Relaxed structures from a DFT study of the step SiMe3(NMe2) → SiMe3* + NMe2* on Mo(110), with half a layer of O in threefold hollows (2×1)

They can include metastable forms, forms that only their symmetry keeps from distorting, and reference structures, such as a clean host or a free molecule. Many lattices were held, and may come from another functional. Learned potentials proposed many of the starting structures, and made any amorphous part.

A slab (5 C, 15 H, 64 Mo, 1 N, 8 O and 1 Si atoms), relaxed in r2SCAN+rVV10 with the first 32 atoms held:
94
Lattice="10.8912 0 0 -3.6304 10.2683 0 0 0 22" pbc="T T F"
Mo 0.908 1.284 4.75
Mo 3.63 1.284 4.75
Mo 6.353 1.284 4.75
Mo 9.076 1.284 4.75
Mo 0 3.851 4.75
Mo 2.723 3.851 4.75
Mo 5.446 3.851 4.75
Mo 8.168 3.851 4.75
Mo -0.908 6.418 4.75
Mo 1.815 6.418 4.75
Mo 4.538 6.418 4.75
Mo 7.261 6.418 4.75
Mo -1.815 8.985 4.75
Mo 0.908 8.985 4.75
Mo 3.63 8.985 4.75
Mo 6.353 8.985 4.75
Mo 0 0 6.973
Mo 2.723 0 6.973
Mo 5.446 0 6.973
Mo 8.168 0 6.973
Mo -0.908 2.567 6.973
Mo 1.815 2.567 6.973
Mo 4.538 2.567 6.973
Mo 7.261 2.567 6.973
Mo -1.815 5.134 6.973
Mo 0.908 5.134 6.973
Mo 3.63 5.134 6.973
Mo 6.353 5.134 6.973
Mo -2.723 7.701 6.973
Mo 0 7.701 6.973
Mo 2.723 7.701 6.973
Mo 5.446 7.701 6.973
Mo 0.909 1.295 9.225
Mo 3.607 1.296 9.162
Mo 6.347 1.291 9.215
Mo 9.061 1.306 9.163
Mo 0.002 3.852 9.221
Mo 2.719 3.872 9.187
Mo 5.444 3.859 9.23
Mo 8.144 3.858 9.156
Mo -0.927 6.41 9.207
Mo 1.788 6.444 9.182
Mo 4.529 6.445 9.248
Mo 7.235 6.439 9.165
Mo -1.808 8.978 9.234
Mo 0.912 8.975 9.215
Mo 3.637 8.993 9.243
Mo 6.344 9.007 9.165
Mo 5.32 0.128 11.336
Mo 8.945 5.236 11.327
Mo 10.771 0.078 11.359
Mo 1.854 2.516 11.444
Mo 7.3 2.544 11.417
Mo 4.435 2.607 11.368
Mo 9.868 2.633 11.359
Mo 0.917 5.074 11.415
Mo 6.38 5.108 11.423
Mo 3.487 5.279 11.355
Mo 5.458 7.673 11.427
Mo 8.068 7.786 11.37
Mo -0.905 10.23 11.419
Mo 4.572 10.211 11.426
Mo 0.043 7.674 11.517
Mo 2.637 7.686 11.54
O 6.812 0.93 12.547
O 1.299 0.903 12.568
O 0.398 3.45 12.562
O 5.837 3.468 12.557
O -0.549 5.954 12.569
O -1.437 8.624 12.597
O 4.112 8.636 12.636
O 5.095 6.023 12.854
N 1.367 7.889 13.276
H 0.955 9.994 13.412
H 1.608 5.842 13.827
C 1.287 9.136 14.031
C 1.438 6.82 14.282
H 7.46 4.467 14.415
H 7.894 6.188 14.399
Si 5.414 5.908 14.527
H 2.255 9.401 14.473
C 7.198 5.451 14.813
H 0.498 6.767 14.846
H 0.521 9.062 14.814
H 4.634 3.609 14.888
H 3.255 4.711 14.916
H 5.864 8.304 14.891
H 2.261 7.018 14.979
H 4.153 7.993 15.131
C 4.297 4.594 15.222
C 5.148 7.581 15.297
H 7.367 5.423 15.897
H 4.326 4.613 16.316
H 5.323 7.507 16.376

A slab (5 C, 15 H, 64 Mo, 1 N, 8 O and 1 Si atoms), relaxed in rev-vdW-DF2 with the first 32 atoms held:
94
Lattice="10.8912 0 0 -3.6304 10.2683 0 0 0 22" pbc="T T F"
Mo 0.908 1.284 4.75
Mo 3.63 1.284 4.75
Mo 6.353 1.284 4.75
Mo 9.076 1.284 4.75
Mo 0 3.851 4.75
Mo 2.723 3.851 4.75
Mo 5.446 3.851 4.75
Mo 8.168 3.851 4.75
Mo -0.908 6.418 4.75
Mo 1.815 6.418 4.75
Mo 4.538 6.418 4.75
Mo 7.261 6.418 4.75
Mo -1.815 8.985 4.75
Mo 0.908 8.985 4.75
Mo 3.63 8.985 4.75
Mo 6.353 8.985 4.75
Mo 0 0 6.973
Mo 2.723 0 6.973
Mo 5.446 0 6.973
Mo 8.168 0 6.973
Mo -0.908 2.567 6.973
Mo 1.815 2.567 6.973
Mo 4.538 2.567 6.973
Mo 7.261 2.567 6.973
Mo -1.815 5.134 6.973
Mo 0.908 5.134 6.973
Mo 3.63 5.134 6.973
Mo 6.353 5.134 6.973
Mo -2.723 7.701 6.973
Mo 0 7.701 6.973
Mo 2.723 7.701 6.973
Mo 5.446 7.701 6.973
Mo 0.907 1.294 9.223
Mo 3.605 1.296 9.157
Mo 6.345 1.291 9.212
Mo 9.059 1.307 9.159
Mo 0.001 3.853 9.219
Mo 2.716 3.873 9.182
Mo 5.44 3.86 9.226
Mo 8.142 3.86 9.151
Mo -0.927 6.411 9.205
Mo 1.787 6.444 9.181
Mo 4.526 6.445 9.242
Mo 7.234 6.439 9.159
Mo -1.809 8.977 9.23
Mo 0.911 8.973 9.211
Mo 3.636 8.993 9.238
Mo 6.343 9.007 9.162
Mo 5.326 0.129 11.331
Mo 8.942 5.238 11.323
Mo 10.774 0.09 11.354
Mo 1.844 2.524 11.433
Mo 4.43 2.619 11.358
Mo 7.289 2.55 11.406
Mo 9.867 2.643 11.354
Mo 0.91 5.081 11.406
Mo 6.373 5.112 11.411
Mo 3.494 5.281 11.358
Mo 5.451 7.675 11.414
Mo 8.065 7.794 11.362
Mo -0.911 10.233 11.41
Mo 4.566 10.22 11.414
Mo 0.036 7.68 11.515
Mo 2.639 7.701 11.531
O 1.31 0.906 12.575
O 6.817 0.933 12.553
O 0.404 3.455 12.569
O 5.843 3.469 12.561
O -0.551 5.959 12.572
O -1.437 8.624 12.604
O 4.122 8.64 12.637
O 5.102 6.027 12.85
N 1.367 7.894 13.272
H 0.949 10.009 13.408
H 1.64 5.838 13.813
C 1.271 9.142 14.035
C 1.443 6.817 14.277
H 7.486 4.443 14.421
H 7.93 6.177 14.391
Si 5.436 5.901 14.542
H 2.238 9.407 14.501
C 7.231 5.438 14.818
H 0.49 6.744 14.833
H 0.484 9.061 14.809
H 4.648 3.585 14.891
H 3.26 4.7 14.923
H 5.898 8.311 14.914
H 2.26 7.028 14.99
H 4.168 8 15.136
C 4.31 4.577 15.231
C 5.169 7.585 15.313
H 7.406 5.418 15.91
H 4.34 4.594 16.335
H 5.332 7.506 16.403

A slab (5 C, 15 H, 64 Mo, 1 N, 8 O and 1 Si atoms), relaxed in PBEsol with the first 32 atoms held:
94
Lattice="10.8912 0 0 -3.6304 10.2683 0 0 0 22" pbc="T T F"
Mo 0.908 1.284 4.75
Mo 3.63 1.284 4.75
Mo 6.353 1.284 4.75
Mo 9.076 1.284 4.75
Mo 0 3.851 4.75
Mo 2.723 3.851 4.75
Mo 5.446 3.851 4.75
Mo 8.168 3.851 4.75
Mo -0.908 6.418 4.75
Mo 1.815 6.418 4.75
Mo 4.538 6.418 4.75
Mo 7.261 6.418 4.75
Mo -1.815 8.985 4.75
Mo 0.908 8.985 4.75
Mo 3.63 8.985 4.75
Mo 6.353 8.985 4.75
Mo 0 0 6.973
Mo 2.723 0 6.973
Mo 5.446 0 6.973
Mo 8.168 0 6.973
Mo -0.908 2.567 6.973
Mo 1.815 2.567 6.973
Mo 4.538 2.567 6.973
Mo 7.261 2.567 6.973
Mo -1.815 5.134 6.973
Mo 0.908 5.134 6.973
Mo 3.63 5.134 6.973
Mo 6.353 5.134 6.973
Mo -2.723 7.701 6.973
Mo 0 7.701 6.973
Mo 2.723 7.701 6.973
Mo 5.446 7.701 6.973
Mo 3.607 1.295 9.135
Mo 9.06 1.307 9.136
Mo 8.143 3.862 9.13
Mo 7.235 6.439 9.138
Mo 6.342 9.007 9.139
Mo 0.905 1.294 9.194
Mo 6.344 1.292 9.184
Mo -0.001 3.854 9.191
Mo 2.717 3.874 9.159
Mo 5.439 3.862 9.2
Mo -0.929 6.41 9.178
Mo 1.786 6.442 9.155
Mo 4.527 6.444 9.215
Mo -1.811 8.978 9.202
Mo 0.911 8.975 9.185
Mo 3.633 8.994 9.21
Mo 5.329 0.133 11.291
Mo 10.779 0.093 11.304
Mo 4.436 2.62 11.306
Mo 9.873 2.645 11.301
Mo 8.949 5.242 11.278
Mo 3.499 5.284 11.309
Mo 8.071 7.797 11.311
Mo 1.837 2.52 11.38
Mo 7.283 2.55 11.353
Mo 0.909 5.076 11.358
Mo 6.371 5.112 11.367
Mo 5.442 7.674 11.363
Mo -0.918 10.233 11.358
Mo 4.562 10.22 11.362
Mo 0.03 7.677 11.457
Mo 2.643 7.698 11.467
O 1.312 0.902 12.511
O 6.826 0.934 12.488
O 0.407 3.449 12.503
O 5.848 3.465 12.497
O -0.536 5.959 12.509
O -1.428 8.623 12.536
O 4.116 8.637 12.567
O 5.099 6.023 12.785
N 1.371 7.908 13.182
H 0.916 10.016 13.293
H 1.629 5.86 13.732
C 1.293 9.159 13.921
C 1.465 6.851 14.192
H 7.45 4.424 14.348
H 7.915 6.153 14.305
H 2.275 9.45 14.341
Si 5.429 5.904 14.476
C 7.212 5.424 14.746
H 0.538 9.089 14.729
H 4.571 3.613 14.763
H 0.531 6.798 14.785
H 5.899 8.308 14.833
H 3.232 4.782 14.924
H 2.312 7.055 14.875
H 4.169 8 15.067
C 4.292 4.6 15.167
C 5.172 7.584 15.241
H 7.399 5.407 15.837
H 4.385 4.564 16.267
H 5.341 7.509 16.33
